First-principles data

SevenNet-0 (machine-learned potential) run on orthorhombic In₂TeS (space group Ima2, orthorhombic) (remark: doubtful: it relaxed to a cell whose proportions differ from the given one's by over 8%) finished: formation energy from the elements = -0.38 eV atom⁻¹
DFT (LDA) run on rock-salt germanium(II) telluride finished: calculated VBM–CBM gap = 0.22 eV [experiment: GeTe (amorphous): optical gap 0.7 eV (amorphous)]
DFT-PBE run on rhombohedral SnAu₄Sb (space group R3, rhombohedral), under an applied pressure of 6 GPa finished: density of states within about 0.2 eV of the Fermi energy = 0.358 states/eV per atom
MS2 run on orthorhombic W₃Ge₂Si₄ (space group Fmm2, orthorhombic) (remark: doubtful) finished: density of states within about 0.2 eV of the Fermi energy = 0.113 states/eV per atom